Simulation summary

M05-2X predicts that Ca1 Cl6 Pd1 (R3̄m) (lattice fixed to that of SrPdCl₆) (remark: doubtful: the run may have ended in a false, metastable or unconverged electronic or spin state) has a theoretical lowest direct band-gap energy E_dir of 4.226 eV.